Calculated properties

We ran DFT (PBEsol) on Si2CGe (P3m1) (+3% biaxial strain in the (0001) plane) and found that its N(E) within ~0.2 eV of E_F is 0.123 states/eV per atom, its E_strain is 18.04 meV atom⁻¹ and its average in-plane stress (σ_xx + σ_yy)/2 (tensile > 0) is 6.188 GPa. When a 2D form of BiSbTe3 (strained -3% along both in-plane axes) is calculated with DFT (PBEsol), the electron affinity is 3.90 eV. When iron orthotantalate (P21/c, No. 14) is calculated with DFT (PBEsol) (remark: not the ground state), the cell volume per atom is 11.2 Å^3/atom. When CaFe3Al9 (R32, No. 155) is calculated with DFT (PBE), the enthalpy of formation is -0.21 eV per atom. We ran DFT (PBEsol) on AuIn3 (I4/mmm, No. 139) and found that its calculated density is 10.09 g cm⁻³, its average distance from each atom to its closest neighbor is 3.145 Å, its unit cell dimension a is 4.509 Å, its lattice parameter c is 8.771 Å and its minimum distance from Au to any other atom is 3.145 Å. We ran PET-OMAD-S (machine-learned potential) on In2AlSbAs2 (Cm, No. 8) and found that its lowest optical phonon frequency at Γ (imaginary shown as negative) is 46.94 cm^-1. When ScGaAlN3 (Imm2, No. 44) ((001) in-plane biaxial strain of +2%) is calculated with DFT (PBE), the E_strain is 11.55 meV atom⁻¹ and the average in-plane stress (σ_xx + σ_yy)/2 (tensile > 0) is 9.145 GPa. We ran PET-OMat-S (machine-learned potential) on Fe3Ga (Fm-3m, No. 225) (same cell size and shape as Fe3Si) and found that its lowest optical phonon frequency at Γ (imaginary shown as negative) is 227.9 cm^-1. We ran DFT (PBEsol) on dicobalt phosphide (Fm-3m, No. 225) (remark: without LO-TO splitting) and found that its top zone-centre optical mode is 419 cm^-1. We ran GW (G0W0@PBE) on B1 lithium hydride and found that its calculated E_g is 4.83 eV. When MgPd6Au (P4/mmm) (+4.5% biaxial strain in the (110) plane) is calculated with rSCAN, the N(E) within ~0.2 eV of E_F is 0.944 states/eV per atom. We ran r²SCAN+D3(BJ) on In8Te4Se3S (P3m1, No. 156) and found that its cell volume per atom is 32.3 Å^3/atom.